Computed values

Compound & Case & Method & Remark & Mean O-W ICOHP for added oxygen bonded to 3 W [eV] & Mean ICOBI per O–W bond, added O with 3 W neighbors \\
\hline
initially unpassivated tungsten (110) surface with oxygen adsorbed to an areal density of 4.7 atoms/nm² & 0.85 nm² cell & r2SCAN+rVV10 & from a provisional projection & -4.14 & 0.51 \\